Calculated properties

monoclinic Be₄S₃O [Cm, monoclinic] / LDA / effective mass of electrons: 0.73 m_e
monoclinic Hf₂SnS₆ [C2/m, monoclinic] / vdW-DF3-opt1 / effective mass of electrons: 0.54 m_e
monoclinic Rb₂CuAgZn₂Se₄ [C2/m, monoclinic] / r²SCAN / effective mass of electrons: 0.27 m_e
tetragonal Mg₂PbSiSb₄ [I-4, tetragonal] / HSE / effective mass of electrons: 0.28 m_e
tetragonal KBa₂SbO [P4/mmm, tetragonal] / BLYP+D3 / effective mass of electrons: 0.14 m_e
tetragonal K₂Na₂SeTe [P4mm, tetragonal] / r²SCAN / effective mass of electrons: 0.26 m_e
SrCaTiPtO6 [I-4] / GGA-PBEsol (remark: doubtful) / effective mass of electrons: 0.43 m_e
cubic Sr₆ZrO₈ [Fm-3m, cubic] / HSE / effective mass of electrons: 0.51 m_e
tetragonal AgScS₂ [I-42d, tetragonal] / r²SCAN / effective mass of electrons: 0.93 m_e
tetragonal Rb₂TeO₄ [I4/mmm, tetragonal] / mBEEF / effective mass of electrons: 0.73 m_e
tetragonal CsRbTeF₄Br₂ [I-4m2, tetragonal] / GGA-PBEsol (remark: doubtful) / effective mass of electrons: 0.63 m_e
tetragonal BeInAlSe₄ [I-4, tetragonal] / GGA-PBEsol / effective mass of electrons: 0.20 m_e
tetragonal YCuOTe [P4/nmm, tetragonal] / LDA+U / effective mass of electrons: 0.97 m_e
cubic HfNiPb [F-43m, cubic] / rSCAN / effective mass of electrons: 0.52 m_e
triclinic ZnGa₂SeSTe₂ [P1, triclinic] / PBEsol+U / effective mass of electrons: 0.14 m_e
triclinic Cu₂Al₂Te₂SeS [P1, triclinic] / r²SCAN / effective mass of electrons: 0.17 m_e
tetragonal YScSb₂O₈ [I-4m2, tetragonal] / LDA / effective mass of electrons: 0.38 m_e
monoclinic LiSr₂LaSe₄ [P2/m, monoclinic] / GGA-PBEsol / effective mass of electrons: 0.44 m_e
tetragonal Rb₂Ca₂SbBi [P4mm, tetragonal] / GGA-PBEsol / effective mass of electrons: 0.19 m_e
monoclinic Na₂CdGeTe₂Se₂ [C2, monoclinic] / GGA-PBEsol / effective mass of electrons: 0.13 m_e
monoclinic CuAuS₄Cl₂ [C2, monoclinic] / LDA (remark: doubtful) / effective mass of electrons: 0.69 m_e
monoclinic Ca₄Mg₂Te₅S [C2/m, monoclinic] / HSE (remark: doubtful) / effective mass of electrons: 0.38 m_e
monoclinic Sr₃CaSiGeO₈ [C2, monoclinic] / HISS / effective mass of electrons: 0.44 m_e
SrCaLi2HfSe5 [Cm] / BEEF-vdW / effective mass of electrons: 0.44 m_e
trigonal Mg₂Zn₄Se₅Te [P3, trigonal] / r²SCAN / effective mass of electrons: 0.15 m_e
monoclinic Ba₂HgAsSb [P2₁/m, monoclinic] / r²SCAN (remark: doubtful) / effective mass of electrons: 0.27 m_e
ZnSiAsSb [Cc] / HSE (remark: doubtful) / effective mass of electrons: 0.20 m_e
orthorhombic Ga₅P₂As₂Sb [Imm2, orthorhombic] / mTASK (remark: doubtful) / effective mass of electrons: 0.10 m_e
monoclinic HfSe₂Br₂ [C2/m, monoclinic] / r2SCAN+D3(BJ) / effective mass of electrons: 0.54 m_e
orthorhombic GaAl₃P₃Sb [Pmm2, orthorhombic] / HSE (remark: doubtful) / effective mass of electrons: 0.29 m_e
tetragonal BeZn₂CdS₄ [P-42m, tetragonal] / GGA-PBEsol / effective mass of electrons: 0.21 m_e
orthorhombic ScSbGa₂O₆ [Pcc2, orthorhombic] / r²SCAN (remark: doubtful) / effective mass of electrons: 1.41 m_e